We ran HSE06 on Mg7SCl12 [R-3] and found that its calculated band gap Eg is 6.14 eV. When Ra(IO3)2 [C2/c] is calculated with HSE06, the calculated band gap Eg is 5.09 eV. We ran HSE06 on Li2MnSnS4 [Pna21] and found that its calculated band gap Eg is 3.16 eV. When Ba5PtAg2O [Cmc21, no. 36] is calculated with HSE06, the calculated band gap Eg is 0.00 eV.